Computed values

| compound | symmetry | case | method | remark | result |
|---|---|---|---|---|---|
| zircon-type HfSiO₄ | - | vacancy–F defect pair (VHf–FO), charge 0, spin 1/2, about C1 symmetry, nucleus: F with 1 Si at 1.62 Å and 1 Hf at 2.46 Å, part of the defect, 3.14 Å from the atom with the most spin | PBEsol on HSE06 geometries | this charge is never the stable one; in a test radical the isotropic part was over 25% off the all-electron value | isotropic ¹⁹F hyperfine coupling constant -2.70 MHz; ¹⁹F axial hyperfine parameter (A∥ − a_iso)/2 1.88 MHz |
| MgO | - | vacancy–F defect pair (VMg–FO), charge 0, spin 1/2, about C4v symmetry, nucleus: F with 5 Mg at 2.07 to 2.18 Å, part of the defect, 4.31 Å from the atom with the most spin | hybrid DFT (HSE06) | HSE06, which gave the structure, may spread the hole too far; in a test radical the isotropic part was over 25% off the all-electron value | isotropic ¹⁹F hyperfine coupling constant 0.59 MHz; ¹⁹F axial hyperfine parameter (A∥ − a_iso)/2 0.85 MHz |
| monoclinic HfO₂ | - | F–Ca defect pair (FO–CaHf), charge 0, spin 1/2, on the O site with 3 Hf at a mean 2.08 Å, about C1 symmetry, nucleus: F with 2 Hf at 2.09 to 2.22 Å and 1 Ca at 2.23 Å, part of the defect, 2.94 Å from the atom with the most spin | r2SCAN on HSE06 geometries | this charge is never the stable one; in a test radical the isotropic part was over 25% off the all-electron value | isotropic ¹⁹F hyperfine coupling constant -0.32 MHz; ¹⁹F axial hyperfine parameter (A∥ − a_iso)/2 3.18 MHz |
| HfZrO₄ | Pc | Y–F defect pair (YHf–FO), polar orthorhombic phase, Hf and Zr in alternate (001) planes, charge +1, spin 1/2, on the O site with 2 Hf and 1 Zr at a mean 2.11 Å, about C1 symmetry, nucleus: F with 1 Y at 2.20 Å, 1 Zr at 2.21 Å, 1 Hf at 2.23 Å and 1 O at 2.41 Å, part of the defect, 3.17 Å from the atom with the most spin | DD-PBE0 on HSE06 geometries | a lower, rearranged state exists | isotropic ¹⁹F hyperfine coupling constant -0.88 MHz; ¹⁹F axial hyperfine parameter (A∥ − a_iso)/2 1.36 MHz; site spin magnetisation (Voronoi-cell integration) -0.001 electrons |